DFT results

formula; case; functional; remark; result
clean (100)-oriented TiN surface; inhibitor layer of p-toluidine (bound by toluidine → C7H8N* + ½ H2), 1.78 nm² periodic slab model; rev-vdW-DF2//r2SCAN+rVV10; r2SCAN+rVV10 missed its lab check on layers' densities and losses; saturation coverage (until sites run out or further molecules gain over 0.8 eV less than the first) 4.5 molecules per nm²
bare molybdenum(110); inhibitor layer of iodoethane (bound by EtI → C2H5* + I*), 1.54 nm² periodic slab model; optB88-vdW//r2SCAN+rVV10; r2SCAN+rVV10 missed its lab check on layers' densities and losses; saturation coverage (until sites run out or further molecules gain over 1.8 eV less than the first) 2.6 molecules per nm²
bare copper(111); inhibitor layer of CF3C2H4SH (bound by CF3C2H4SH → C3H4SF3* + ½ H2), 1.48 nm² periodic slab model; optB88-vdW//r2SCAN+rVV10; r2SCAN+rVV10 missed its lab check on layers' densities and losses; saturation coverage (until sites run out or further molecules gain over 0.9 eV less than the first) 6.1 molecules per nm²
disordered RuO2 layer on Ru(0001), with 3.8 OH per nm² (a model of ruthenium's native oxide); inhibitor layer of butylphosphonic acid (bound by BuPO3H2 + OH* → PC4H10O3* + H2O), 1.57 nm² periodic slab model; r2SCAN+rVV10; "this method missed its lab check on layers' densities and losses; one patch of a glass that a learned potential made; sensitive to the site"; saturation coverage (until sites run out or further molecules gain over 1.5 eV less than the first) 3.8 molecules per nm²
Si0.5Ge0.5(100) whose mixed Si-Ge dimers bear OH on Si and H on Ge, on alternating sides of the row; inhibitor layer of butanethiol (bound by BuSH → C4H9S* + H*, opening a bond of the surface), 1.22 nm² periodic slab model; HSE06-D3(BJ)//r2SCAN+rVV10; "r2SCAN+rVV10 missed its lab check on layers' densities and losses; one more molecule would fit; this layer may not form"; saturation coverage (until sites run out or further molecules gain over 0.5 eV less than the first) 1.6 molecules per nm²
Ru(0001), with a quarter layer of O in hcp hollows (2×2); inhibitor layer of butanethiol (bound by BuSH → C4H9S* + ½ H2), 1.76 nm² cell; RPBE//r2SCAN+rVV10; r2SCAN+rVV10 missed its lab check on layers' densities and losses; saturation coverage (until sites run out or further molecules gain over 1.6 eV less than the first) 5.7 molecules per nm²
amorphous Al2O3 with 7.2 OH/nm²; inhibitor layer of trimethoxy(phenyl)silane (bound by SiPh(OMe)3 + H* → SiC8H11O2* + CH4O), 1.11 nm² periodic slab model; HSE06-D3(BJ)//r2SCAN+rVV10; "r2SCAN+rVV10 missed its lab check on layers' densities and losses; one patch of a glass that a learned potential made; sensitive to the site; the full layer is bonded otherwise than a lone molecule; the slab has a lower form"; saturation coverage (until sites run out or further molecules gain over 0.7 eV less than the first) 1.8 molecules per nm²
bare Rh(111); inhibitor layer of butanethiol (bound by BuSH → C4H9S* + ½ H2), 0.99 nm² cell; optB88-vdW//r2SCAN+rVV10; "r2SCAN+rVV10 missed its lab check on layers' densities and losses; its electronic state is in doubt"; saturation coverage (until sites run out or further molecules gain over 2.0 eV less than the first) 7.0 molecules per nm²